Simulation summary

## ZrHCl in R-3m
r²SCAN, for the best-conducting or the mean polarisation results
lowest plasmon excitation energy (polarization-averaged or polarized along the best-conducting direction): 4.30 eV

## Ca2ZnSiI in R3m
r²SCAN+rVV10, for the best-conducting or the mean polarisation results
lowest plasmon excitation energy (polarization-averaged or polarized along the best-conducting direction): 14.31 eV

## YPd2Si2 in I4/mmm
r²SCAN, for the best-conducting or the mean polarisation results
lowest plasmon excitation energy (polarization-averaged or polarized along the best-conducting direction): 15.98 eV

## Na7Pd3As2 in P-3m1
r²SCAN, for the best-conducting or the mean polarisation results
remark: above a zero of ε1 at 3.14 eV that is too damped to count
lowest plasmon excitation energy (polarization-averaged or polarized along the best-conducting direction): 5.40 eV

## HgIn2TaSe2 in P-6m2
r²SCAN+rVV10, for the best-conducting or the mean polarisation results
lowest plasmon excitation energy (polarization-averaged or polarized along the best-conducting direction): 14.53 eV

## Ca3Ni4As4 in P-6m2
r²SCAN, for the best-conducting or the mean polarisation results
remark: above a zero of ε1 at 3.53 eV that is too damped to count
lowest plasmon excitation energy (polarization-averaged or polarized along the best-conducting direction): 14.80 eV

## ThSn2 in Cmcm
r²SCAN+rVV10, for the best-conducting or the mean polarisation results
lowest plasmon excitation energy (polarization-averaged or polarized along the best-conducting direction): 14.09 eV

## Ca6Ni2Si in P-3m1
r²SCAN, for the best-conducting or the mean polarisation results
lowest plasmon excitation energy (polarization-averaged or polarized along the best-conducting direction): 4.09 eV

## SrMgIn8 in P4/m
r²SCAN, for the best-conducting or the mean polarisation results
lowest plasmon excitation energy (polarization-averaged or polarized along the best-conducting direction): 11.11 eV

## Ba3Ca2Au2Te2 in R-3m, wavelength: 633, thickness: 10
PBEsol, for the best-conducting or the mean polarisation results
lowest plasmon excitation energy (polarization-averaged or polarized along the best-conducting direction): 2.05 eV

## Li9Cu4Cl7 in Cmmm
r²SCAN, for the best-conducting or the mean polarisation results
lowest plasmon excitation energy (polarization-averaged or polarized along the best-conducting direction): 2.51 eV

## LiMg2In2 in Cmcm, wavelength: 300, thickness: 10
PBEsol, for the best-conducting or the mean polarisation results
lowest plasmon excitation energy (polarization-averaged or polarized along the best-conducting direction): 11.12 eV

## Li5Cd2Bi5 in P4mm
r²SCAN+rVV10, for the best-conducting or the mean polarisation results
lowest plasmon excitation energy (polarization-averaged or polarized along the best-conducting direction): 12.07 eV

## Ba2Zn2Sb3 in I4/mmm
r²SCAN+rVV10, for the best-conducting or the mean polarisation results
remark: above a zero of ε1 at 1.21 eV that is too damped to count
lowest plasmon excitation energy (polarization-averaged or polarized along the best-conducting direction): 11.50 eV

## LiMgIn2 in I4/mmm, wavelength: 250, thickness: 10
PBEsol, for the best-conducting or the mean polarisation results
lowest plasmon excitation energy (polarization-averaged or polarized along the best-conducting direction): 11.12 eV

## B19 MgCd
r²SCAN, for the best-conducting or the mean polarisation results
lowest plasmon excitation energy (polarization-averaged or polarized along the best-conducting direction): 9.18 eV